Q: What does HSE06 give for oxygen vacancy near the a-ZrO<sub>2</sub>/a-Al<sub>2</sub>O<sub>3</sub> interface (1.9 Å into the amorphous Al2O3 from interface 1, total charge +2, reaction: H in the O vacancy + H on a nearby anion → the vacancy + H2) (remark: one path at one site in one model; an end point may not be fully relaxed; the reactants have a lower arrangement; not checked against measurements)?
A: The E<sub>a</sub>,fwd is 0.22 eV.

Q: What does HSE06 give for a regular O atom near the interface of amorphous SiO2 on rutile SnO2(101) (0.3 Å into the rutile SnO2 from interface 1, total charge +1, reaction: O-H → H on another O, sought towards the channel's middle) (remark: one path at one site in one model; the reactants have a lower arrangement; not checked against measurements)?
A: The E<sub>a</sub>,fwd is 0.37 eV and the reaction energy (negative = exothermic) is -0.82 eV.

Q: What does RPBE give for an O vacancy near the interface of GeO2 on Ge(001) (5.1 Å into the amorphous GeO2 from interface 2, total charge 0, reaction: Ge-Ge + a free H atom → Ge• + H-Ge, or a bridge of H) (remark: one path at one site in one model; the start was held apart, and is no minimum; a doubtful saddle; may include a change elsewhere in the stack; no saddle lies above both ends; not checked against measurements)?
A: The E<sub>a</sub>,fwd is 0.00 eV.

Task: estimate the r2SCAN+rVV10 result for a dangling bond of C3≡Si• type near the SiO<sub>2</sub>/4H-SiC(11-20) interface (0.8 Å into the 4H-SiC from interface 1, total charge 0, reaction: Si-H + H2O → Si-OH + H2) (remark: one path at one site in one model; more than one step, with one saddle converged; the reactants have a lower arrangement; not checked against measurements).
Answer: E<sub>a</sub>,fwd 1.59 eV

Task: estimate the RPBE result for V_O near the SiO<sub>2</sub>/Si(001) interface, model 2 (1.4 Å into the Si from interface 1, total charge 0, reaction: Si-Si + HCl → Si-Cl + H-Si) (remark: one path at one site in one model; may include a change elsewhere in the stack; not checked against measurements).
Answer: E<sub>a</sub>,fwd 1.50 eV, reverse barrier 1.30 eV and reaction energy (negative = exothermic) 0.20 eV

Task: estimate the r2SCAN+rVV10 result for a regular Si-O bond near the interface of SiO2 on Si0.5Ge0.5(001) strained to Si (0.8 Å into the amorphous SiO2 from interface 1, total charge 0, reaction: Si-O + HF → Si-F + H-O) (remark: one path at one site in one model; an end point may not be fully relaxed; not checked against measurements).
Answer: E<sub>a</sub>,fwd 1.70 eV, reverse barrier 0.40 eV and reaction energy (negative = exothermic) 1.30 eV

Task: estimate the r²SCAN result for an O vacancy near the interface of orthorhombic HfO2(100) on amorphous Al2O3 (0.0 Å into the amorphous Al2O3 from interface 1, total charge +1, reaction: H in the O vacancy → the vacancy + H on a nearby anion) (remark: one path at one site in one model; not checked against measurements).
Answer: E<sub>a</sub>,fwd 2.70 eV

Q: What does r²SCAN give for an O vacancy near the interface of SiO<sub>2</sub> on polar GaN surfaces (2.8 Å into the amorphous SiO2 from interface 2, the N face, (000-1), of GaN against SiO2, total charge 0, reaction: Si-Si + H2 → Si-H + H-Si) (remark: one path at one site in one model; not checked against measurements)?
A: The E<sub>a</sub>,fwd is 1.10 eV, the reverse barrier is 2.78 eV and the reaction energy (negative = exothermic) is -1.67 eV.

Task: estimate the r2SCAN+rVV10 result for a Ga dangling bond (backed by three N) near the interface of SiO2 on the polar faces of Al0.25Ga0.75N (0.6 Å into the Al0.25Ga0.75N from interface 1, the metal face, (0001), of Al0.25Ga0.75N against SiO2, total charge 0, reaction: among the atoms of Ga-H + NH3, a step that breaks Ga-H, Ga-O and N-H and forms Al-N, Al-H, Ga-O and H-H) (remark: one path at one site in one model; a more direct path may be much lower; the H2 is bound to the site; not checked against measurements).
Answer: E<sub>a</sub>,fwd 1.92 eV and reverse barrier 0.77 eV

Q: What does r2SCAN+rVV10 give for a regular Si-O bond near the interface of HfO2 on Si(001) (0.1 Å into the Si from interface 2, the lower (001) face of Si against HfO2, total charge 0, reaction: Si-O + H2 → Si-H + H-O) (remark: one path at one site in one model; not checked against measurements)?
A: The E<sub>a</sub>,fwd is 2.28 eV.

Task: estimate the HSE06 result for an O-vacancy defect near the HfO<sub>2</sub>(100) (orthorhombic)/SiO<sub>2</sub> (amorphous) interface (1.9 Å into the amorphous SiO2 from interface 1, total charge 0, reaction: Si-Si + H2O → Si-OH + H-Si) (remark: one path at one site in one model; the bonds that change differ from those named; not checked against measurements).
Answer: E<sub>a</sub>,fwd 2.28 eV, reverse barrier 1.80 eV and reaction energy (negative = exothermic) 0.49 eV

Task: estimate the HISS result for an O vacancy near the HfO<sub>2</sub>/SiO<sub>2</sub>/Si<sub>0.75</sub>Ge<sub>0.25</sub>(001) interface (Si<sub>0.75</sub>Ge<sub>0.25</sub> strained to Si) (0.7 Å into the amorphous SiO2 from interface 1, the upper (001) face of Si0.75Ge0.25 against SiO2, total charge 0, reaction: Si-Si + HF → Si-F + H-Si) (remark: one path at one site in one model; not checked against measurements).
Answer: E<sub>a</sub>,fwd 1.35 eV

Q: What does r2SCAN+rVV10 give for an O vacancy in the interfacial region between Al<sub>2</sub>O<sub>3</sub> and the In-terminated InAs(001) substrate (0.4 Å into the amorphous Al2O3 from interface 1, the upper cation-terminated (001) face of InAs against Al2O3, total charge 0, reaction: the O vacancy + H2 → 2 H on its cations) (remark: one path at one site in one model; the H2 is bound to the site; an end point may not be fully relaxed; may include a change elsewhere in the stack; the path dips below its start; the reactants have a lower arrangement; not checked against measurements)?
A: The E<sub>a</sub>,fwd is 0.03 eV and the reaction energy (negative = exothermic) is -0.87 eV.

Q: What does RPBE give for a normal Si–O bond close to the interface of HfO<sub>2</sub>/SiO<sub>2</sub> on Si(110) (1.0 Å into the amorphous SiO2 from interface 1, the upper (110) face of Si against SiO2, total charge 0, reaction: among the atoms of Si-O + H2O, a step that breaks O-H and forms O-H, O-Hf and Si-O) (remark: one path at one site in one model; a more direct path may be much lower; may include a change elsewhere in the stack; not checked against measurements)?
A: The E<sub>a</sub>,fwd is 0.70 eV and the reverse barrier is 0.31 eV.

Q: What does HSE06 give for an As DB with three Ga back bonds near the HfO<sub>2</sub>/(110) GaAs interface (1.3 Å into the GaAs from interface 1, the upper (110) face of GaAs against HfO2, total charge +1, reaction: As-H + H in a bond of the channel → bare As + H2) (remark: one path at one site in one model; the bonds that change differ from those named; not checked against measurements)?
A: The E<sub>a</sub>,fwd is 1.95 eV.

Task: estimate the r2SCAN+rVV10 result for a Ga dangling bond (backed by two As and one O) near the interface of Al2O3 on cation-terminated In0.5Ga0.5As(001) (0.5 Å into the In0.5Ga0.5As from interface 2, the lower cation-terminated (001) face of In0.5Ga0.5As against Al2O3, total charge 0, reaction: Ga-Cl + H2O → Ga-OH + HCl) (remark: one path at one site in one model; not checked against measurements).
Answer: E<sub>a</sub>,fwd 1.64 eV, reverse barrier 0.04 eV and reaction energy (negative = exothermic) 1.59 eV